Computed values

crystal	system	method	remark	quadrupole coupling C_Q of ¹⁷O [MHz]	field-gradient asymmetry η
InGaZnO4 in a low-density amorphous state at 5.24 g/cm³	O atom (bonded to 2 In and 1 Ga at 1.82 to 2.14 Å), defect-free, melt-quenched sample 3	r²SCAN	such values missed their lab check; a learned potential made the glass	4.84	0.43